First-principles data

rev-vdW-DF2 gives Hf2SeBr5 (Cm) a net magnetic moment μ of 0.00 μ_B/atom.

vdW-DF3-opt2 predicts that AuH3Li4 (R-3m) has a net magnetic moment μ of 0.00 μ_B/atom.

PBE predicts that Pt2ReW (P4/mmm) has a net magnetic moment μ of 0.00 μ_B/atom.

r2SCAN+rVV10 gives Pb2BrCl3 (R3m) a net magnetic moment μ of 0.00 μ_B/atom.